{"formula": "C3Hf4N", "sg": "Pm-3m, no. 221", "case": "point defect Ti_{Hf} (next to 6 C), 1 in 16", "xc": "DFT-r2SCAN", "electronic DOS in a window of about ±0.4 eV centered on the Fermi energy [states/eV per atom]": 0.179}
{"formula": "AlN", "sg": "F-43m", "case": "(110) surface, 6.2 Å film", "xc": "DFT (LDA)", "electron affinity χ [eV]": 3.6, "experiment": "AlN (phase not stated): electron affinity 1.9 eV (clean surface, approximate)"}
{"formula": "V13Ni3", "sg": "P4/mmm", "case": "neutral Ni vacancy (site 1 of 3), 32-atom cell, Ni-rich", "xc": "DFT-PBE", "remark": "doubtful: it includes the strain energy of another functional's geometry", "defect formation energy [eV]": 2.2}
{"formula": "(11-20) OTi surface", "sg": "P-6m2, no. 187", "case": "7.0 Å film", "xc": "DFT (LDA)", "theoretical E_g [eV]": 0.0}